First-principles data

Al2Ni5Ge (C2/m), aluminum-site zinc, substitution level 1/8 | r2SCAN | substitution energy 0.69 eV
NiCo3Si2 (Pmn21), cobalt-site iridium (site 2 of 3), substitution level 1/12 | HSE06 (remark: doubtful: it includes the strain energy of another functional's geometry) | substitution energy -0.61 eV
CuScSe2 (P2/m), selenium-site iodine (next to 2 Cu and 3 Sc), substitution level 1/16 | PBEsol | substitution energy 0.96 eV
BiAuCs2 (Cmcm), bismuth-site antimony, substitution level 1/8 | r2SCAN | substitution energy -0.34 eV
AlIn4AsSb4 (P1), indium-site tin (site 4 of 4), substitution level 1/12 | GAM (remark: doubtful: it includes the strain energy of another functional's geometry) | substitution energy 0.23 eV
Lu2O3 (lutetium oxide) (R-3c), oxygen-site nitrogen, substitution level 1/18 | PBEsol | substitution energy 5.52 eV
PtSe2 (R-3m), Bi substituting for Pt, 1 in 8 | r2SCAN+rVV10 | substitution energy 1.26 eV
Zn2SnMgO4 (Cm), zinc-site cadmium (site 2 of 2), substitution level 1/8 | HSE06 (remark: doubtful: it includes the strain energy of another functional's geometry) | substitution energy 0.73 eV
PbPd2La2 (P4/mbm), lead-site tin, substitution level 1/6 | r2SCAN | substitution energy -0.21 eV
Sn2InMg9 (P4/mmm), indium-site thallium, substitution level 1/4 | PET-OMat-S (machine-learned potential) | substitution energy 0.14 eV
La3InO6 (Cmc21), Fe substituting for In, 1 in 4 | r2SCAN | substitution energy -0.16 eV
Sn3Si5Ge8 (I-4), silicon-site indium (site 2 of 3), substitution level 1/10 | PBEsol (remark: doubtful: it relaxed to a cell whose proportions differ from the given one's by over 8%) | substitution energy 0.49 eV